Calculated properties

At the r²SCAN level, orthorhombic K3NiSiO5 (Cmc21) shows an energy of formation of -1.99 eV/atom.
According to GGA-PBE, hexagonal V2W3SiC4 (P-6m2) has an energy of formation of -0.25 eV/atom.
At the HSEsol level, tetragonal RbGaF4 (P4/mbm) shows an energy of formation of -2.92 eV/atom.
At the r²SCAN level, trigonal MgSnO3 (P-31c) shows an energy of formation of -2.22 eV/atom.
At the r²SCAN level, CeRhAs (P-6m2) shows an energy of formation of -1.23 eV/atom.
According to r²SCAN, tetragonal KLiNiO2 (P4/nmm) has an energy of formation of -1.42 eV/atom.
At the GGA-PBE level, orthorhombic LiTi5Sn3 (Cmcm) shows an energy of formation of -0.32 eV/atom.
According to GGA-PBE, monoclinic K2Ag2SnSe4 (P2/c) has an energy of formation of -0.64 eV/atom.
According to r2SCAN+rVV10, cubic Cs2PbCdBr6 (Fm-3m) has an energy of formation of -1.47 eV/atom.
According to r²SCAN, rhombohedral Ga4PbBi5 (R3m) has an energy of formation of 0.01 eV/atom.
Measurements on Mg2Sn (Fm-3m) find a formation enthalpy of -80.4 kJ/mol, or -0.278 eV/atom (298 K, derived from thermodynamic data). According to r²SCAN, cubic Mg2Sn has an energy of formation of -0.26 eV/atom.
At the GGA-PBE level, cubic Y3Se4 (I-43d) shows an energy of formation of -1.80 eV/atom.
At the r2SCAN+rVV10 level, orthorhombic Tl2BaPbSe4 (I222) shows an energy of formation of -0.91 eV/atom.
At the r2SCAN+rVV10 level, orthorhombic In2Po2Te (Imm2) shows an energy of formation of -0.31 eV/atom.
At the r2SCAN+rVV10 level, orthorhombic Bi6Cr2O15 (Ccc2) shows an energy of formation of -1.60 eV/atom.
At the r²SCAN level, LiSc2NbC2 (R-3m) shows an energy of formation of -0.54 eV/atom.